RuCoP (P4/nmm, No. 129)
functional: DFT (r2SCAN)
electrons per atom (filled shells, Co 3d): 7.9
band centre from the Fermi level (filled shells, Co 3d): -2.54 eV
electrons per atom (filled shells, Ru 4d): 7.2
band centre from the Fermi level (filled shells, Ru 4d): -2.91 eV
electrons per atom (filled shells, P 3p): 3.5
band centre from the Fermi level (filled shells, P 3p): -5.89 eV

Cs2TlSb2Cl9 (P-3m1)
functional: r2SCAN+rVV10
volume: 31.2 Å³ per atom

Ir<sub>2</sub>CrV (P4/mmm, No. 123)
functional: DFT (r2SCAN)
states at the Fermi level per eV per atom of its element (V 3d): 1.02
states at the Fermi level per eV per atom of its element (Cr 3d): 0.62
states at the Fermi level per eV per atom of its element (Ir 5d): 0.30

Mo<sub>7</sub>Cs<sub>2</sub>O<sub>22</sub> (C2/c, No. 15)
functional: r2SCAN shifted to the HSE06 gap
onset of direct absorption at 1 per μm: 4.40 eV
computed onset above band gap: 0.24 eV
onset of direct absorption at 10 per μm: 4.84 eV
direct absorption at 589 nm: 0.00 per μm
efficiency of an ideal solar cell 0.5 μm thick by direct absorption: 0.0 %